First-principles data

compound  symmetry  method  DOS near E$_F$ (about ±0.2 eV) [states/eV per atom]  spin polarisation in the vicinity of the Fermi level [%]  largest single-site spin moment (m$_{max}$) [Bohr magnetons]
GdCu5  P6/mmm  PBEsol  0.605  3.66  6.825